Computed values

monoclinic Co1 Fe1 Si2 [P2$_{1}$, No. 4] / DFT-r2SCAN / elastic constant C$_{11}$ 411 GPa / elastic constant C$_{12}$ 145 GPa / elastic constant C$_{13}$ 143 GPa / elastic constant C$_{22}$ 416 GPa / elastic constant C$_{23}$ 144 GPa / elastic constant C$_{33}$ 413 GPa
sulvanite Cu$_{3}$VS$_{4}$ [P$\bar{4}$3m, No. 215] / DFT-r2SCAN / elastic constant C$_{11}$ 101 GPa / elastic constant C$_{12}$ 19.8 GPa / elastic constant C$_{44}$ 21.7 GPa
triclinic C$_{6}$H$_{10}$NNaO$_{9}$S [P$\bar{1}$, No. 2] / r2SCAN+rVV10 / elastic constant C$_{11}$ 33.1 GPa / elastic constant C$_{12}$ 17.6 GPa / elastic constant C$_{13}$ 16.4 GPa / elastic constant C$_{22}$ 36.8 GPa / elastic constant C$_{23}$ 12.4 GPa / elastic constant C$_{33}$ 60.5 GPa
triclinic La4 S1 Se7 [P1, No. 1] / r2SCAN+rVV10 / elastic constant C$_{11}$ 110 GPa / elastic constant C$_{12}$ 49.8 GPa / elastic constant C$_{13}$ 44.8 GPa / elastic constant C$_{22}$ 118 GPa / elastic constant C$_{23}$ 37.2 GPa / elastic constant C$_{33}$ 136 GPa
tetragonal Au1 P5 Sr8 [I$\bar{4}$, No. 82] / r2SCAN+rVV10 / elastic constant C$_{11}$ 89.1 GPa / elastic constant C$_{12}$ 16.1 GPa / elastic constant C$_{13}$ 18.5 GPa / elastic constant C$_{33}$ 93.9 GPa / elastic constant C$_{44}$ 22.7 GPa / elastic constant C$_{66}$ 17.8 GPa
TaW3 [Cmmm] / DFT-r2SCAN / elastic constant C$_{44}$ 147 GPa / elastic constant C$_{55}$ 132 GPa / elastic constant C$_{66}$ 107 GPa
tetragonal Ir4 Mn1 Si3 Zr2 [P$\bar{4}$m2, No. 115] / DFT-r2SCAN / elastic constant C$_{11}$ 299 GPa / elastic constant C$_{12}$ 164 GPa / elastic constant C$_{13}$ 180 GPa / elastic constant C$_{33}$ 287 GPa / elastic constant C$_{44}$ 54.6 GPa / elastic constant C$_{66}$ 106 GPa
monoclinic Ag3 Al2 Mg2 [C2/m, No. 12] / DFT-r2SCAN / elastic constant C$_{11}$ 113 GPa / elastic constant C$_{12}$ 60.0 GPa / elastic constant C$_{13}$ 55.1 GPa / elastic constant C$_{22}$ 106 GPa / elastic constant C$_{23}$ 66.7 GPa / elastic constant C$_{33}$ 124 GPa